Calculated properties

Within r²SCAN+rVV10, Ge4SeS3 (Cm) is found to have an energy of mixing from GeS and GeSe in the P3m1 structure of 4.071 meV/atom.

Within r²SCAN+rVV10, monoclinic Ge8Se5S3 (Cm, no. 8) is found to have an energy of mixing from GeS and GeSe in the P3m1 structure of 5.326 meV/atom.